DFT results

PBEsol on r²SCAN geometries gives substitutional tungsten on an tantalum site in a-Ru50Ta50 (site-averaged) (remark: not checked against measurements; a learned potential made the glass; only 2 sites gave a value; sites were chosen for an easy hop of the host's atom) an energy barrier for hopping into an adjacent Ta vacancy of 1.34 eV.
RPBE on r²SCAN geometries predicts that substitutional gold on an tantalum site in a-Ta36Si14N50 (site-averaged) (remark: not checked against measurements; a learned potential made the glass; the glass settled further at some sites; only 1 site gave a value; sites were chosen for an easy hop of the host's atom) has an energy barrier for hopping into an adjacent Ta vacancy of 0.42 eV.
RPBE on r²SCAN geometries gives substitutional aluminum on an tantalum site in a-Ta50Si20N30 (site-averaged) (remark: not checked against measurements; a learned potential made the glass; some hops end in hardly any well; sites were chosen for an easy hop of the host's atom) an energy barrier for hopping into an adjacent Ta vacancy of 0.51 eV and a Q − Q_self for the vacancy hop, with Ta as the self-diffusing atom (barrier difference less binding) of -1.50 eV.
RPBE on r²SCAN geometries gives substitutional rhodium on an tantalum site in a-Ta36Si14N50 (site-averaged) (remark: not checked against measurements; a learned potential made the glass; only 1 site gave a value; sites were chosen for an easy hop of the host's atom) an energy barrier for hopping into an adjacent Ta vacancy of 1.52 eV.
DFT (r2SCAN) predicts that Si on Ta's site in amorphous Ta2N (mean over sites) (remark: not checked against measurements; a learned potential made the glass; some hops don't start from their lowest state; sites were chosen for an easy hop of the host's atom) has an energy barrier for hopping into an adjacent Ta vacancy of 0.32 eV.
PBEsol on r²SCAN geometries predicts that substitutional molybdenum on an tantalum site in a-TaN (site-averaged) (remark: not checked against measurements; a learned potential made the glass; other atoms move most in some hops; some hops don't start from their lowest state; the electronic state varies in some hops; sites were chosen for an easy hop of the host's atom) has an energy barrier for hopping into an adjacent Ta vacancy of 1.19 eV.
PBEsol on r²SCAN geometries predicts that substitutional silver on an tantalum site in a-Ta4N (site-averaged) (remark: not checked against measurements; a learned potential made the glass; only 2 sites gave a value; sites were chosen for an easy hop of the host's atom) has an energy barrier for hopping into an adjacent Ta vacancy of 0.93 eV and a Q − Q_self for the vacancy hop, with Ta as the self-diffusing atom (barrier difference less binding) of -0.13 eV.
DFT (r2SCAN) predicts that substitutional zinc on an tantalum site in a-Ta4N5 (site-averaged) (remark: not checked against measurements; a learned potential made the glass; only 1 site gave a value; sites were chosen for an easy hop of the host's atom) has an energy barrier for hopping into an adjacent Ta vacancy of 0.41 eV and a Q − Q_self for the vacancy hop, with Ta as the self-diffusing atom (barrier difference less binding) of -0.48 eV.
PBEsol on r²SCAN geometries predicts that substitutional rhodium on an tantalum site in a-TaB2 (site-averaged) (remark: not checked against measurements; a learned potential made the glass; sites were chosen for an easy hop of the host's atom) has an energy barrier for hopping into an adjacent Ta vacancy of 0.62 eV.
RPBE on r²SCAN geometries gives substitutional silver on an tantalum site in a-Ta50N32O18 (site-averaged) (remark: not checked against measurements; a learned potential made the glass; only 2 sites gave a value; sites were chosen for an easy hop of the host's atom) an energy barrier for hopping into an adjacent Ta vacancy of 0.90 eV.
PBEsol on r²SCAN geometries gives substitutional germanium on an tantalum site in a-TaN (site-averaged) (remark: not checked against measurements; a learned potential made the glass; some hops don't start from their lowest state; some hops end in hardly any well; the glass settled further at some sites; sites were chosen for an easy hop of the host's atom) an energy barrier for hopping into an adjacent Ta vacancy of 0.37 eV.